crystal & space group & case & functional & result \\
\hline
LuScSi & I4/mmm & - & r²SCAN-L & density of states within about 0.2 eV of the Fermi level 1.083 states/eV per atom \\
BiCa$_2$O$_6$Pb & R3 & - & MS2 & density of states within about 0.2 eV of the Fermi level 0.179 states/eV per atom \\
GaNiPdTi & F$\bar{4}$3m & - & PBEsol & density of states within about 0.2 eV of the Fermi level 0.830 states/eV per atom; mean Fermi velocity 2.805 10⁵ m/s; shear modulus (Hill average) 30.37 GPa; Young's modulus (Hill average) 86.25 GPa; elastic constant C11 188.6 GPa; elastic constant C12 175.8 GPa \\
ordered Sn$_{0.625}$Si$_{0.375}$ & P$\bar{4}$m2 & applied [110]–[001] shear of +3.38% & PBEsol & density of states within about 0.2 eV of the Fermi level 0.148 states/eV per atom; energy relative to the unstrained cell 3.458 meV/atom; shear stress 1.132 GPa \\
LiS$_2$Sm & R$\bar{3}$m & - & r2SCAN & density of states within about 0.2 eV of the Fermi level 0.586 states/eV per atom; mean Fermi velocity 0.752 10⁵ m/s; spin polarisation near the Fermi level 99.99 %; largest spin moment on one atom 5.139 μB \\
LaFe2C2 & I4/mmm & - & HSE06 & density of states within about 0.2 eV of the Fermi level 0.329 states/eV per atom \\
ReV & Pm$\bar{3}$m & - & PBEsol & density of states within about 0.2 eV of the Fermi level 0.482 states/eV per atom; mean Fermi velocity 5.189 10⁵ m/s; energy relative to the Imma structure -32.64 meV/atom \\
Nb$_2$Ru$_5$ & R$\bar{3}$m & - & GAM & density of states within about 0.2 eV of the Fermi level 1.317 states/eV per atom \\